Relaxed structures from a DFT study of Ga on Si's site near the interface of Si3N4 on the polar faces of GaN

They can include metastable forms and reference structures, such as a clean host or a free molecule. Learned potentials proposed many of the starting structures, and made any amorphous part.

A periodic cell (Ga76H21N146Si49, charge -1), relaxed in r2SCAN:
292
Lattice="11.4786 0 0 -0.4415 11.4701 0 -0.2932 -0.2245 23.9293" pbc="T T T"
H 7.188 10.323 0.045
N 10.164 1.236 0.457
N 0.041 6.63 0.551
N 9.187 4.404 0.692
N 1.683 0.439 0.847
N 6.992 1.969 0.807
N 3.838 2.721 0.84
N 0.766 3.569 0.838
N 6.136 4.984 0.761
N 2.168 8.862 0.83
N 10.538 9.639 0.782
N 4.293 11.102 0.806
N 3.06 5.783 0.867
N 8.305 7.359 0.93
N 5.265 8.085 0.894
N 7.411 10.411 1.026
Ga 8.74 2.502 1.25
Ga 10.137 7.84 1.341
Ga 9.229 10.977 1.311
Ga 0.401 1.685 1.361
Ga 5.69 3.179 1.403
Ga 10.954 4.878 1.416
Ga 4.758 6.265 1.404
Ga 1.786 7.035 1.365
Ga 0.84 10.187 1.381
Ga 6.52 0.282 1.459
Ga 3.368 0.912 1.457
Ga 2.584 4.091 1.459
Ga 7.848 5.562 1.454
Ga 3.916 9.343 1.495
Ga 6.999 8.618 1.559
N 0.353 1.748 3.337
N 8.794 2.511 3.269
N 10.967 4.838 3.338
N 10.105 7.851 3.307
N 9.217 10.943 3.294
N 6.529 0.205 3.409
N 3.469 0.956 3.407
N 5.651 3.268 3.366
N 2.568 4.01 3.403
N 7.874 5.555 3.377
N 4.815 6.324 3.379
N 1.692 7.096 3.35
N 3.907 9.369 3.413
N 0.812 10.128 3.357
N 7.001 8.618 3.463
Ga 1.677 0.457 3.985
Ga 10.089 1.243 3.987
Ga 7.01 2.006 3.956
Ga 3.898 2.742 4.024
Ga 0.802 3.516 3.994
Ga 9.21 4.273 3.978
Ga 6.101 5.037 4.015
Ga 3.025 5.813 3.976
Ga -0.053 6.607 4.012
Ga 8.351 7.34 4.012
Ga 2.119 8.868 4.018
Ga 10.528 9.651 3.969
Ga 7.453 10.434 4.003
Ga 5.227 8.088 4.055
Ga 4.338 11.164 4.054
N 10.088 1.232 5.948
N 7.004 1.997 5.924
N 0.806 3.517 5.948
N 9.212 4.282 5.928
N 3.02 5.812 5.941
N 10.524 9.653 5.927
N 1.681 0.464 5.955
N 3.897 2.75 5.971
N 6.112 5.042 5.956
N -0.069 6.589 5.958
N 8.341 7.352 5.952
N 5.223 8.104 5.987
N 2.127 8.882 5.964
N 7.45 10.422 5.954
N 4.337 11.166 5.994
Ga 6.554 0.219 6.59
Ga 3.44 0.973 6.617
Ga 0.374 1.74 6.62
Ga 8.759 2.5 6.582
Ga 5.668 3.251 6.586
Ga 2.573 4.03 6.596
Ga 10.976 4.793 6.588
Ga 7.883 5.56 6.559
Ga 4.78 6.308 6.595
Ga 1.71 7.092 6.588
Ga 10.1 7.885 6.598
Ga 7.001 8.632 6.571
Ga 3.89 9.379 6.609
Ga 0.804 10.156 6.613
Ga 9.214 10.92 6.602
N 6.54 0.209 8.545
N 8.754 2.506 8.529
N 5.658 3.246 8.529
N 2.572 4.026 8.549
N 10.988 4.794 8.536
N 7.879 5.576 8.494
N 4.784 6.301 8.539
N 1.715 7.095 8.526
N 10.105 7.911 8.546
N 6.992 8.638 8.514
N 3.886 9.365 8.547
N 3.437 0.973 8.565
N 0.38 1.737 8.587
N 0.81 10.151 8.576
N 9.213 10.921 8.556
Ga 9.201 4.306 9.129
Ga 6.124 5.023 9.146
Ga -0.055 6.603 9.13
Ga 8.331 7.364 9.115
Ga 5.228 8.094 9.136
Ga 10.079 1.237 9.198
Ga 6.986 1.994 9.183
Ga 3.891 2.756 9.217
Ga 0.831 3.519 9.244
Ga 3.008 5.805 9.193
Ga 2.126 8.867 9.219
Ga 7.44 10.418 9.168
Ga 4.312 11.153 9.172
Ga 1.696 0.446 9.272
Ga 10.541 9.692 9.28
N 9.191 4.348 11.049
N -0.055 6.632 11.043
N 8.339 7.396 11.038
N 10.052 1.252 11.132
N 6.985 1.982 11.136
N 6.139 4.995 11.081
N 3.005 5.807 11.131
N 5.248 8.065 11.08
N 7.425 10.422 11.124
N 4.274 11.108 11.102
N 1.694 0.423 11.23
N 3.886 2.758 11.157
N 0.827 3.532 11.236
N 2.138 8.839 11.172
N 10.546 9.75 11.297
Ga 7.002 8.622 11.646
Ga 6.468 0.196 11.696
Ga 8.763 2.571 11.719
Ga 10.956 4.868 11.657
Ga 7.861 5.631 11.7
Ga 4.797 6.256 11.684
Ga 10.111 7.902 11.712
Ga 3.919 9.305 11.746
Ga 0.346 1.71 11.847
Ga 5.654 3.229 11.793
Ga 1.679 7.052 11.812
Ga 3.459 0.966 11.867
Ga 2.61 4.054 11.933
Ga 9.124 11.012 11.883
Ga 0.917 10.111 12.011
H 3.576 1.016 13.421
H 0.216 1.499 13.379
N 6.202 -0.06 13.541
N 8.91 2.931 13.564
N 10.766 5.194 13.575
N 8.07 5.85 13.607
N 5.049 6.137 13.562
N 10.057 7.835 13.598
N 7.015 8.564 13.648
N 1.417 7.101 13.728
N 4.024 8.71 13.731
N 5.57 3.164 13.79
N 2.972 4.307 13.796
N 8.504 11.325 13.909
H -0.058 4.513 14.004
N 1.526 9.796 13.963
H 6.541 3.347 14.066
Si 9.099 4.577 14.076
H 4.194 9.64 14.144
Si 8.483 7.46 14.165
Si 5.434 7.641 14.216
Si 4.602 4.646 14.335
Si -0.196 6.812 14.266
Si 6.949 10.429 14.293
H 0.457 2.652 14.443
Si 2.353 8.328 14.494
H 9.282 10.913 14.471
Si 5.792 1.191 14.694
Si 8.703 1.655 14.751
N 0.556 3.403 15.13
Si 2.193 3.892 15.258
Si 0.879 10.593 15.264
N 7.205 1.638 15.445
N 1.503 0.799 15.506
N 9.214 4.361 15.737
N 10.659 10.624 15.693
N 3.363 2.714 15.838
N 8.606 7.765 15.822
N 4.656 0.406 15.889
N 10.076 1.818 15.866
N 5.597 7.542 15.868
N 6.525 10.177 15.879
N -0.316 6.762 16.02
Si 10.598 3.444 16.142
N 4.741 4.789 16.077
N 2.767 8.045 16.178
Si -0.133 0.793 16.275
Si 3.026 1.152 16.261
H 9.069 5.15 16.353
N 1.99 5.224 16.406
Ga 7.079 8.485 16.535
Si 9.872 7.548 16.903
Si 4.353 7.904 16.89
N 1.295 10.045 16.913
Si 5.3 10.829 16.891
Si 4.559 3.291 16.962
H 6.43 2.037 17.051
Si 3.492 5.355 17.203
Si 0.538 5.713 17.157
Si -0.361 10.193 17.315
N 4.258 9.548 17.537
N 11.075 4.175 17.599
Si 2.519 9.173 17.608
N 5.688 2.301 17.73
N 2.617 1.32 17.924
H 6.82 6.059 17.886
N -0.161 0.311 18.009
N 10.338 8.893 17.96
N 9.422 6.419 18.109
N 4.066 6.676 18.108
N 6.874 0.06 18.198
N 3.527 3.965 18.195
H 2.066 0.58 18.331
N 7.176 8.716 18.34
H 8.768 2.112 18.602
N 0.626 6.712 18.6
Si 7.946 6.004 18.83
Si 2.687 2.704 18.929
Si 10.063 3.868 19.042
Si 7.38 10.317 18.951
Si 5.941 1.232 19.144
N 9.633 2.188 19.136
N 8.363 4.418 19.338
N 2.114 8.837 19.35
Si 10.359 0.67 19.431
Si 10.585 6.489 19.387
N 8.995 10.653 19.551
Si 10.12 9.275 19.659
Si 4.289 6.265 19.831
Si 6.528 8.107 19.82
Si 1.625 7.248 19.944
N 4.987 -0.083 19.982
N 1.303 3.006 19.956
N 10.937 4.947 20.08
N 3.792 2.293 20.156
N 5.438 4.885 20.177
N 2.579 5.836 20.284
N 7.511 6.814 20.33
N 9.918 7.749 20.341
N 4.902 7.898 20.326
N 6.404 2.453 20.368
Si 7.123 4.019 20.432
N 6.629 9.758 20.408
N 2.15 0.301 20.521
Si 1.137 4.632 20.607
N -0.018 9.87 20.625
Si 1.726 10.046 20.6
Si 3.782 0.73 20.809
Si 4.904 3.349 20.752
Si 4.794 9.728 20.845
N 10.996 0.933 21.148
Si 1.139 1.587 21.052
H -0.379 10.684 21.135
Si 8.718 7.355 21.501
H 0.185 8.218 21.531
N 0.724 7.352 21.575
N 3.14 9.862 21.709
Si 7.27 10.083 21.978
N 8.372 0.278 22.183
N 7.376 4.277 22.181
N 0.788 4.816 22.324
N 4.531 3.626 22.418
N 9.568 6.01 22.384
N 8.23 8.733 22.362
H 7.571 0.827 22.518
N 4.078 0.93 22.491
Si 9.814 1.254 22.504
N 1.68 2.292 22.541
N 10.128 3.026 22.533
N 5.528 10.13 22.475
H 5.514 6.115 22.564
Si -0.144 6.225 22.651
Si 8.977 4.386 22.84
Si 5.8 4.714 22.934
Si 3.433 2.404 23.043
Si 0.388 3.343 23.043
Si 4.045 10.822 22.983
H 1.937 8.635 23.737
H 10.164 9.394 23.69
H 7.956 7.304 23.849
H 5.011 7.927 23.803

A periodic cell (Ga76H21N146Si49, charge +1), relaxed in HSE06:
292
Lattice="11.4786 0 0 -0.4415 11.4701 0 -0.2932 -0.2245 23.9293" pbc="T T T"
H 7.302 10.242 0.01
N 10.177 1.198 0.439
N 0.058 6.598 0.559
N 9.21 4.378 0.704
N 4.305 11.111 0.692
N 1.696 0.396 0.829
N 7.018 1.939 0.776
N 3.875 2.646 0.788
N 0.795 3.522 0.825
N 6.143 4.961 0.822
N 2.183 8.832 0.828
N 10.553 9.603 0.785
N 3.082 5.749 0.875
N 8.321 7.33 0.929
N 5.282 8.06 0.911
N 7.444 10.372 0.999
Ga 8.758 2.472 1.266
Ga 9.253 10.941 1.333
Ga 6.564 0.248 1.44
Ga 0.421 1.643 1.367
Ga 5.713 3.13 1.42
Ga 2.619 4.046 1.447
Ga 10.987 4.836 1.427
Ga 1.809 7 1.387
Ga 10.154 7.81 1.364
Ga 0.853 10.153 1.401
Ga 3.373 0.874 1.456
Ga 7.874 5.537 1.489
Ga 4.76 6.249 1.462
Ga 3.936 9.342 1.457
Ga 7.019 8.592 1.575
N 0.368 1.714 3.333
N 8.809 2.48 3.268
N 10.988 4.804 3.339
N 10.118 7.824 3.315
N 9.234 10.917 3.3
N 6.545 0.173 3.382
N 3.486 0.923 3.393
N 5.668 3.231 3.367
N 2.593 3.97 3.388
N 7.892 5.527 3.396
N 4.827 6.299 3.408
N 1.709 7.068 3.356
N 3.925 9.357 3.379
N 0.826 10.101 3.363
N 7.017 8.593 3.469
Ga 1.695 0.427 3.998
Ga 10.105 1.214 4.001
Ga 7.025 1.97 3.97
Ga 3.916 2.706 4.035
Ga 0.825 3.482 3.997
Ga 9.229 4.242 3.992
Ga 6.115 5.004 4.031
Ga 3.035 5.777 3.991
Ga -0.038 6.579 4.02
Ga 8.364 7.316 4.032
Ga 2.142 8.845 4.02
Ga 10.543 9.625 3.987
Ga 7.468 10.408 4.015
Ga 5.237 8.075 4.062
Ga 4.358 11.139 4.057
N 7.014 1.965 5.931
N 0.821 3.49 5.946
N 9.223 4.252 5.935
N 3.028 5.783 5.945
N 10.534 9.633 5.938
N 1.699 0.441 5.961
N 10.1 1.206 5.958
N 3.912 2.72 5.978
N 6.122 5.01 5.965
N -0.06 6.566 5.957
N 8.348 7.33 5.963
N 5.231 8.086 5.99
N 2.143 8.863 5.963
N 7.459 10.402 5.958
N 4.353 11.144 5.994
Ga 6.565 0.191 6.616
Ga 3.457 0.944 6.636
Ga 0.388 1.713 6.626
Ga 8.766 2.471 6.597
Ga 5.682 3.22 6.603
Ga 2.587 4.002 6.602
Ga 10.99 4.77 6.585
Ga 7.892 5.535 6.566
Ga 4.792 6.286 6.596
Ga 1.72 7.071 6.586
Ga 10.11 7.862 6.604
Ga 7.009 8.615 6.584
Ga 3.902 9.362 6.625
Ga 0.816 10.135 6.622
Ga 9.218 10.895 6.621
N 8.751 2.478 8.546
N 10.996 4.777 8.529
N 7.882 5.555 8.496
N 4.794 6.281 8.538
N 1.72 7.081 8.52
N 10.11 7.895 8.546
N 6.999 8.626 8.522
N 6.547 0.181 8.573
N 3.455 0.948 8.59
N 0.39 1.713 8.593
N 5.672 3.213 8.55
N 2.584 4.002 8.553
N 3.895 9.357 8.563
N 0.814 10.14 8.587
N 9.206 10.898 8.579
Ga 9.207 4.286 9.115
Ga 6.129 5 9.147
Ga -0.051 6.59 9.123
Ga 8.333 7.348 9.116
Ga 5.239 8.077 9.14
Ga 10.087 1.215 9.199
Ga 6.989 1.954 9.224
Ga 3.901 2.735 9.224
Ga 0.834 3.502 9.23
Ga 3.015 5.792 9.18
Ga 2.131 8.851 9.215
Ga 7.436 10.392 9.219
Ga 4.332 11.134 9.219
Ga 1.71 0.431 9.286
Ga 10.543 9.672 9.284
N 9.198 4.326 11.03
N -0.059 6.626 11.035
N 8.338 7.376 11.026
N 10.062 1.237 11.137
N 6.135 4.965 11.09
N 3.005 5.803 11.117
N 5.248 8.053 11.071
N 6.98 1.928 11.205
N 3.892 2.745 11.18
N 0.824 3.523 11.218
N 2.13 8.834 11.167
N 7.412 10.396 11.196
N 4.294 11.09 11.168
N 1.718 0.423 11.268
N 10.542 9.744 11.311
Ga 10.956 4.862 11.628
Ga 8.769 2.558 11.693
Ga 7.867 5.61 11.678
Ga 4.802 6.254 11.664
Ga 10.093 7.888 11.711
Ga 7.001 8.58 11.726
Ga 3.914 9.268 11.743
Ga 0.35 1.712 11.841
Ga 5.662 3.207 11.792
Ga 1.673 7.046 11.793
Ga 6.471 0.13 11.855
Ga 3.484 0.958 11.881
Ga 2.596 4.056 11.885
Ga 9.114 11.003 11.874
Ga 0.91 10.101 12
H 0.218 1.532 13.387
H 3.764 1.1 13.484
N 8.94 2.97 13.531
N 5.013 6.134 13.547
N 10.798 5.193 13.558
N 8.072 5.762 13.571
N 10.008 7.798 13.594
N 6.987 8.294 13.623
N 6.089 -0.054 13.736
N 1.4 7.132 13.712
N 4.014 8.702 13.712
N 2.925 4.313 13.758
N 5.54 3.145 13.892
N 8.979 0.069 13.965
H -0.027 4.521 13.981
Si 9.15 4.588 14.043
N 1.522 9.827 13.968
H 6.509 3.391 14.116
Si 8.412 7.381 14.124
H 4.237 9.632 14.098
Si -0.213 6.822 14.237
Si 5.461 7.645 14.175
Si 4.528 4.7 14.289
H 0.437 2.667 14.447
Si 2.352 8.351 14.456
H 9.289 11.055 14.499
Si 5.563 1.322 14.697
Si 8.807 1.773 14.711
Si 6.989 11.256 14.821
N 0.544 3.41 15.142
Si 2.156 3.948 15.223
Si 0.852 10.607 15.261
N 7.228 1.48 15.351
N 1.468 0.818 15.532
N 9.211 4.357 15.715
N 10.621 10.667 15.661
N 3.354 2.782 15.802
N 8.565 7.625 15.804
N 10.07 1.868 15.905
N 5.542 7.751 15.854
N 4.657 4.94 16.008
N -0.326 6.753 16.001
N 4.564 0.516 16.114
Si 10.599 3.477 16.152
N 2.735 8.047 16.166
Si -0.161 0.816 16.269
Si 2.944 1.249 16.287
H 9.021 5.156 16.301
N 7.059 10.394 16.284
N 1.935 5.248 16.389
Ga 7.116 8.513 16.462
Si 4.537 3.456 16.848
Si 9.848 7.513 16.853
Si 4.315 8.005 16.902
N 1.202 10.031 16.911
H 6.577 2.237 16.968
Si 3.43 5.477 17.143
Si 0.488 5.713 17.147
Si -0.454 10.198 17.273
N 6.529 11.011 17.52
N 5.838 2.642 17.57
N 11.068 4.161 17.622
Si 2.357 9.075 17.587
Si 4.773 11.081 17.556
N 4.054 9.543 17.689
H 6.813 5.978 17.846
N 2.466 1.478 17.912
N 10.264 8.886 17.917
N -0.217 0.313 18.004
N 3.55 4.075 18.146
N 9.451 6.386 18.078
N 4.023 6.744 18.11
H 1.781 0.819 18.258
N 7.223 8.494 18.347
N 0.605 6.705 18.585
Si 7.97 6.001 18.75
Si 7.354 10.15 18.811
Si 2.681 2.837 18.881
Si 10.036 3.861 19.042
Si 5.604 1.973 19.11
N 5.077 0.327 19.198
N 9.595 2.188 19.179
N 2.027 8.779 19.331
Si 10.307 0.649 19.421
N 8.373 4.453 19.371
Si 10.578 6.457 19.371
H 8.635 2.208 19.508
N 8.913 10.612 19.522
Si 10.091 9.25 19.613
Si 4.205 6.223 19.793
Si 6.54 7.997 19.814
N 3.991 2.375 19.955
N 1.401 3.036 20.008
Si 1.56 7.221 19.951
N 10.944 4.931 20.082
N 5.382 4.986 20.214
N 2.535 5.825 20.282
N 7.513 6.695 20.334
N 9.918 7.727 20.312
N 6.459 9.769 20.291
N 2.226 0.323 20.387
N 6.427 2.697 20.406
N 4.919 7.743 20.398
Si 1.695 10.068 20.45
Si 3.912 0.666 20.527
Si 7.104 4.31 20.5
Si 1.123 4.64 20.633
N -0.029 9.891 20.555
Si 4.899 3.491 20.855
Si 1.174 1.566 21.016
Si 4.836 9.318 21.049
N 11.027 0.892 21.135
H -0.395 10.688 21.091
N 3.284 10.009 21.437
Si 8.737 7.31 21.472
H 0.154 8.192 21.527
N 0.712 7.342 21.583
Si 7.293 10.1 21.851
N 8.376 0.272 22.137
N 4.231 0.965 22.235
N 7.356 4.385 22.248
N 8.183 8.722 22.21
N 0.796 4.79 22.338
N 9.583 6.001 22.387
Si 9.839 1.23 22.519
N 1.72 2.236 22.515
N 10.136 3.002 22.527
N 4.485 3.674 22.468
N 5.571 10.028 22.479
H 7.603 0.796 22.566
H 5.448 6.127 22.635
Si -0.137 6.198 22.681
Si 8.987 4.38 22.873
Si 4.145 10.902 22.89
Si 3.463 2.351 23
Si 0.408 3.302 23.04
Si 5.786 4.747 23.027
H 1.9 8.582 23.738
H 10.208 9.375 23.696
H 7.97 7.225 23.848
H 5.05 7.849 23.826

A periodic cell (Ga76H21N146Si49, net moment 1 μB), relaxed in HSE06:
292
Lattice="11.4786 0 0 -0.4415 11.4701 0 -0.2932 -0.2245 23.9293" pbc="T T T"
H 7.266 10.248 0.046
N 10.16 1.204 0.446
N 0.042 6.606 0.559
N 9.198 4.381 0.691
N 4.279 11.117 0.725
N 1.68 0.405 0.84
N 7.007 1.938 0.788
N 3.858 2.66 0.755
N 0.778 3.529 0.83
N 6.153 4.962 0.786
N 2.173 8.837 0.83
N 10.541 9.611 0.791
N 3.074 5.754 0.871
N 8.313 7.339 0.936
N 5.272 8.064 0.918
N 7.428 10.379 1.03
Ga 8.746 2.478 1.26
Ga 9.239 10.949 1.334
Ga 6.533 0.251 1.442
Ga 3.361 0.896 1.443
Ga 0.404 1.652 1.363
Ga 5.695 3.141 1.387
Ga 2.611 4.045 1.425
Ga 10.971 4.844 1.418
Ga 4.764 6.242 1.429
Ga 1.8 7.005 1.375
Ga 10.143 7.817 1.363
Ga 0.844 10.159 1.397
Ga 7.866 5.541 1.474
Ga 3.924 9.346 1.467
Ga 7.008 8.593 1.583
N 0.359 1.721 3.334
N 8.802 2.487 3.269
N 5.658 3.24 3.35
N 10.98 4.812 3.335
N 10.113 7.829 3.318
N 9.227 10.922 3.306
N 6.534 0.179 3.391
N 3.478 0.934 3.39
N 2.586 3.976 3.377
N 7.887 5.532 3.388
N 4.824 6.301 3.391
N 1.704 7.072 3.351
N 3.917 9.359 3.39
N 0.82 10.105 3.364
N 7.011 8.595 3.479
Ga 1.689 0.434 3.988
Ga 10.097 1.221 3.998
Ga 7.014 1.979 3.956
Ga 3.91 2.716 4.025
Ga 0.82 3.49 3.987
Ga 9.223 4.249 3.986
Ga 6.11 5.007 4.018
Ga 3.033 5.78 3.975
Ga -0.042 6.584 4.015
Ga 8.359 7.318 4.029
Ga 2.134 8.847 4.018
Ga 10.537 9.631 3.984
Ga 7.459 10.415 4.013
Ga 5.23 8.073 4.058
Ga 4.346 11.146 4.054
N 7.01 1.972 5.923
N 0.822 3.498 5.94
N 9.222 4.26 5.932
N 3.028 5.788 5.938
N 10.532 9.637 5.937
N 1.697 0.445 5.956
N 10.098 1.211 5.957
N 3.91 2.727 5.972
N 6.12 5.014 5.958
N -0.059 6.571 5.956
N 8.348 7.333 5.963
N 5.228 8.087 5.99
N 2.139 8.864 5.963
N 7.456 10.406 5.959
N 4.348 11.148 5.994
Ga 6.562 0.198 6.607
Ga 3.454 0.952 6.629
Ga 0.389 1.721 6.616
Ga 8.763 2.478 6.586
Ga 5.68 3.227 6.597
Ga 2.587 4.009 6.599
Ga 10.991 4.775 6.582
Ga 7.889 5.539 6.563
Ga 4.79 6.287 6.595
Ga 1.722 7.073 6.586
Ga 10.11 7.866 6.601
Ga 7.007 8.617 6.58
Ga 3.9 9.364 6.62
Ga 0.815 10.139 6.618
Ga 9.217 10.899 6.616
N 8.753 2.486 8.535
N 5.673 3.219 8.546
N 11.002 4.783 8.528
N 7.882 5.558 8.494
N 4.796 6.281 8.539
N 1.726 7.082 8.524
N 10.116 7.897 8.544
N 7.001 8.627 8.519
N 6.549 0.187 8.566
N 3.455 0.955 8.583
N 0.399 1.723 8.581
N 2.59 4.009 8.554
N 3.897 9.356 8.558
N 0.818 10.142 8.583
N 9.212 10.902 8.573
Ga 9.213 4.292 9.11
Ga -0.046 6.595 9.129
Ga 8.338 7.351 9.113
Ga 5.241 8.076 9.141
Ga 10.095 1.226 9.179
Ga 6.993 1.961 9.214
Ga 3.904 2.739 9.228
Ga 0.842 3.509 9.232
Ga 6.131 5.002 9.153
Ga 3.02 5.795 9.193
Ga 2.134 8.854 9.219
Ga 7.439 10.395 9.21
Ga 4.329 11.136 9.205
Ga 1.711 0.434 9.279
Ga 10.548 9.674 9.284
N 9.211 4.334 11.024
N -0.049 6.634 11.044
N 8.349 7.376 11.021
N 10.079 1.257 11.105
N 6.142 4.962 11.097
N 3.014 5.805 11.134
N 5.253 8.047 11.072
N 4.289 11.088 11.149
N 6.992 1.935 11.194
N 3.901 2.746 11.185
N 0.84 3.532 11.221
N 2.137 8.835 11.171
N 7.421 10.399 11.181
N 1.717 0.423 11.254
N 10.551 9.746 11.307
Ga 10.968 4.868 11.635
Ga 8.785 2.564 11.68
Ga 7.878 5.61 11.679
Ga 4.812 6.249 11.69
Ga 10.098 7.894 11.724
Ga 7.01 8.578 11.717
Ga 3.922 9.268 11.747
Ga 6.465 0.137 11.811
Ga 0.36 1.719 11.833
Ga 5.67 3.201 11.807
Ga 1.681 7.051 11.812
Ga 9.133 11.026 11.849
Ga 3.48 0.955 11.884
Ga 2.612 4.056 11.912
Ga 0.92 10.105 12.008
H 0.236 1.542 13.38
H 3.696 1.065 13.472
N 8.973 2.976 13.518
N 10.819 5.198 13.567
N 8.09 5.75 13.566
N 5.032 6.113 13.574
N 10.011 7.797 13.61
N 6.997 8.266 13.601
N 6.089 -0.063 13.692
N 1.412 7.139 13.734
N 4.028 8.691 13.712
N 9.075 0.111 13.826
N 2.957 4.298 13.787
N 5.569 3.113 13.913
H -0.001 4.53 13.989
Si 9.173 4.586 14.046
N 1.547 9.831 13.978
H 6.542 3.357 14.122
Si 8.415 7.367 14.137
H 4.258 9.618 14.1
Si 5.476 7.636 14.185
Si 4.564 4.673 14.331
Si -0.203 6.829 14.258
H 9.338 11.064 14.395
H 0.481 2.67 14.471
Si 2.372 8.357 14.48
Si 7.077 11.217 14.642
Si 5.619 1.279 14.737
Si 8.872 1.762 14.68
N 0.578 3.423 15.155
N 7.303 1.403 15.296
Si 2.194 3.946 15.262
Si 0.881 10.608 15.279
N 1.49 0.818 15.553
N 9.228 4.345 15.715
N 10.65 10.656 15.652
N 3.392 2.785 15.845
N 8.546 7.552 15.825
N 10.104 1.87 15.904
N 5.559 7.78 15.856
N 7.486 10.279 15.95
N -0.317 6.759 16.019
N 4.586 0.513 16.148
N 4.703 4.908 16.05
Si 10.632 3.486 16.159
N 2.768 8.074 16.193
Si -0.144 0.796 16.292
Si 2.951 1.264 16.33
H 9.026 5.143 16.3
N 1.969 5.253 16.424
Ga 7.135 8.539 16.474
H 6.629 2.314 16.837
Si 4.595 3.42 16.925
Si 9.834 7.495 16.872
Si 4.346 8.006 16.928
N 1.212 10.02 16.931
Si 3.473 5.446 17.178
Si 0.509 5.727 17.167
Si -0.458 10.17 17.27
N 5.953 2.62 17.549
N 11.071 4.196 17.624
Si 2.386 9.093 17.625
N 4.11 9.555 17.718
Si 4.717 11.142 17.674
N 2.42 1.522 17.933
H 6.809 6.054 17.852
N 10.242 8.876 17.928
N -0.238 0.27 18.007
N 6.896 0.131 18.146
N 9.423 6.393 18.108
N 4.06 6.729 18.125
N 3.578 4.046 18.192
H 1.778 0.83 18.295
N 7.047 8.732 18.316
H 8.905 2.107 18.396
N 0.6 6.709 18.609
Si 7.942 5.984 18.787
Si 6.116 1.558 18.93
Si 2.607 2.867 18.938
Si 7.284 10.325 18.93
N 9.617 2.181 19.12
Si 10.059 3.869 19.062
N 4.773 0.452 19.214
N 8.349 4.415 19.337
Si 10.304 0.647 19.439
Si 10.56 6.492 19.387
N 2.049 8.779 19.362
Si 10.069 9.269 19.63
N 8.901 10.628 19.573
Si 4.239 6.165 19.808
Si 6.495 8.07 19.781
N 1.174 3.03 19.934
Si 1.581 7.208 19.967
N 10.891 4.967 20.107
N 5.431 4.904 20.188
N 3.591 2.508 20.282
N 6.367 2.534 20.313
N 2.537 5.792 20.282
N 7.508 6.801 20.284
N 9.906 7.75 20.338
N 2.163 0.29 20.447
Si 7.106 4.105 20.446
N 4.903 7.711 20.415
N 6.418 9.762 20.393
Si 3.784 0.849 20.534
Si 1.693 10.042 20.526
Si 1.066 4.625 20.637
N -0.045 9.876 20.581
Si 4.877 3.394 20.769
Si 1.124 1.579 21.013
N 10.973 0.907 21.133
Si 4.768 9.247 21.148
H -0.406 10.683 21.102
Si 8.703 7.334 21.476
H 0.151 8.184 21.514
N 0.702 7.329 21.583
N 3.192 9.847 21.603
Si 7.238 10.068 21.932
N 8.328 0.251 22.192
N 4.189 0.913 22.248
N 7.381 4.282 22.183
N 0.762 4.793 22.346
N 8.172 8.715 22.284
N 4.585 3.612 22.442
N 9.551 6.007 22.39
Si 9.798 1.223 22.515
N 1.685 2.252 22.506
N 10.125 2.995 22.528
H 7.565 0.782 22.628
H 5.529 6.097 22.588
N 5.517 9.968 22.571
Si -0.166 6.204 22.675
Si 8.985 4.368 22.848
Si 3.467 2.357 22.943
Si 4.069 10.854 22.907
Si 0.389 3.298 23.042
Si 5.823 4.702 22.973
H 1.909 8.599 23.74
H 10.186 9.378 23.702
H 5.048 7.886 23.834
H 7.964 7.257 23.857
